* the reaction WF6(g) + 6 Al(CH3)3(g) → W(s) + 6 Al(CH3)2F(g) + 3 C2H6(g): CCSD(T) with measured sublimation enthalpies change in enthalpy on reaction, ΔH, at 298 K -8.54 eV
* reaction Ru(PhEt)(chd)(g) + 35/6 O3(g) → Ru(s) + C6H6(g) + 8 CO2(g) + 9/2 H2(g) + 3/2 H2O(g), PhEt: ethylbenzene, chd: 1,3-cyclohexadiene: CCSD(T) with measured sublimation enthalpies change in enthalpy on reaction, ΔH, at 298 K -46.30 eV
* the reaction 2 Ni(iPr-dad)2(g) + 3/2 [AlCl3]2(g) → Ni2Al3(s) + 8 CH3CCH(g) + 8 HCN(g) + 15/2 H2(g) + 9 HCl(g), iPr-dad: 1,4-diisopropyl-1,4-diazabutadiene: ωB97M-V with measured sublimation enthalpies and rev-vdW-DF2's formation energy of the solid (remark: this method missed its lab check) change in enthalpy on reaction, ΔH, at 298 K 35.31 eV
* net deposition reaction MoF6 (g) + 4 SiH3N(CH3)2 (g) -> MoSi2 (s) + 2 SiHF3 (g) + 4 HN(CH3)2 (g) + 3 H2 (g): ωB97M-V with measured sublimation enthalpies and rev-vdW-DF2's formation energy of the solid (remark: this method missed its lab check) change in enthalpy on reaction, ΔH, at 298 K -9.06 eV
* reaction Ir(CH2CHCHCH2)Cp(g) + 4/3 O3(g) → Ir(s) + CpH(g) + 5/6 CH2CHCHCH2(g) + 2/3 CO2(g) + 4/3 O2(g): ωB97M-V with measured sublimation enthalpies (remark: this method missed its lab check) change in enthalpy on reaction, ΔH, at 298 K -5.62 eV
* reaction Cu(acac)2(g) + 2 Al(CH3)3(g) → Cu(s) + 2 Al(acac)(CH3)2(g) + 2 CH3(g), acac: acetylacetonate: ωB97M-V with measured sublimation enthalpies (remark: this method missed its lab check) change in enthalpy on reaction, ΔH, at 298 K -1.67 eV
* reaction Ni(tmeda)Cl2(g) + chd(g) → Ni(s) + tmeda(g) + C6H6(g) + 2 HCl(g), chd: 1,3-cyclohexadiene, tmeda: tetramethylethylenediamine: ωB97M-V with measured sublimation enthalpies (remark: this method missed its lab check) change in enthalpy on reaction, ΔH, at 298 K 0.91 eV